Calculated properties

At the rev-vdW-DF2 level, the band of the symmetric N-H stretch of NH2 bonded to Si (2 modes per cell) at the reacting site after the step N-MoF5* + NH3 → N-MoF4(NH2)* + HF (earlier: MoF6 binds at N-H and loses F as HF; one surface proton had also moved) on β-Si₃N₄(0001) with NH₂ and NH coverages of 6.0 and 6.0 nm⁻² (1.5 nm² per periodic cell) (remark: the product may have lower forms) shows an average length of the bonds undergoing the stretching vibration of 1.021 Å.
According to r2SCAN+rVV10, the band of the Ga-N stretch of NH2 bonded to Ga (mixed with the torsion of NH2 bonded to Ga; motion of the slab's own bonds; 10 modes per cell) on (3 NH₂ + NH₃)/GaN(0001) with one adsorbate atop every surface Ga (1.0 nm² per periodic cell) (remark: the slab has an unscreened polarization field) has an average length of the bonds undergoing the stretching vibration of 1.920 Å, an interatomic force constant along the bond axis, from the Cartesian Hessian of 11.2 eV/Å² and a weight of the assigned motion in the band of 68 %.
According to DFT (PBEsol), the band of the Ge-H stretch of GeH bonded to three Ge (one mode per cell) at the reacting site before the step AsH3(g) + H* → AsH2* + H2(g) (at a surface Ge atom) on hydrogen-terminated Ge(111) surface (1.2 nm² per periodic cell) has an average length of the bonds undergoing the stretching vibration of 1.553 Å.
According to rev-vdW-DF2, the band of the Al-O stretch of OH bonded to Al (mixed with the bend of OH bonded to Al; motion of the slab's own bonds; the 2nd highest in wavenumber of 3 such; one mode per cell) on amorphous Al2O3 with 7.2 OH per nm² (1.1 nm² cell) (remark: one small patch, and a learned potential made the glass) has an average length of the bonds undergoing the stretching vibration of 1.749 Å.